Simulation summary

[DFT (LDA)] HfTaTe₄, two-dimensional (2D) nanosheet: electronic DOS in a window of about ±0.2 eV centered on the Fermi energy = 0.505 states/eV per atom
[LAK] TaNbAsP (space group #44), biaxial ε∥ = -1.2%, (010) plane: electronic DOS in a window of about ±0.2 eV centered on the Fermi energy = 0.127 states/eV per atom, strain energy = 4.402 meV per atom, average in-plane stress (σxx + σyy)/2 (tensile > 0) = -3.515 GPa